Calculated properties

| Crystal | Case | Functional | Remark | net Bader charge of the adsorbate [e] | Change in work function due to adsorption [eV] | Highest-frequency harmonic mode of the adsorbate [cm-1] |
|---|---|---|---|---|---|---|
| RuO(EtCp) adsorbed on Ru(10-15) precovered with 11.8 O per nm² | slab cell with a surface area of 1.35 nm² | rev-vdW-DF2 | the layer rearranges into a higher form than its reference, and a lower one may exist; the search may have missed a lower arrangement of the layer | 0.24 | -1.30 | 3166 |